Simulation summary

compound	symmetry	system	theory	remark	surface energy [J/m2]
Cs2SeF4Cl2	I4/m	(101) surface, 11.6 Å film	DFT-LDA	doubtful: it includes the strain energy of another functional's geometry	0.12
michenerite (PdBiTe)	-	(001) slab, 13.3 Å thick film	r2SCAN+SOC	doubtful: it includes the strain energy of another functional's geometry	0.42
(001) NbRh surface	P2/m, #10	4.5 Å thick film	PET-OMAD-S (machine-learned potential)	-	2.12
(001) CaMgGe surface	P4/nmm, #129	14.6 Å thick film	r²SCAN	-	0.57
WAlO4	Cmmm	(100) surface, 12.7 Å film	GGA-PBEsol	-	2.15
(010) RbAg$_{2}$Cl$_{3}$ surface	Immm, #71	8.2 Å thick film	GGA-PBEsol	-	0.18
Mg3BN3	P4/mmm	(110) surface, 8.7 Å film	HSE	-	0.75
(100) Pd$_{2}$Cu$_{2}$InSn surface	I4mm, #107	7.5 Å thick film	GGA-PBEsol	-	1.23
(110) SrCuMnSe$_{3}$ surface	Cmcm, #63	11.2 Å thick film	r²SCAN	-	0.44
(010) Ni$_{3}$Sb$_{2}$As$_{2}$ surface	P2$_{1}$/c, #14	15.9 Å thick film	HSE	doubtful: it includes the strain energy of another functional's geometry	0.81
(010) Ga$_{6}$P$_{2}$As$_{3}$Sb surface	Cm, #8	6.0 Å thick film	GGA-PBEsol	-	0.66
(110) TiTa surface	P4/mmm, #123	8.2 Å thick film	HSE03	doubtful: it includes the strain energy of another functional's geometry	2.01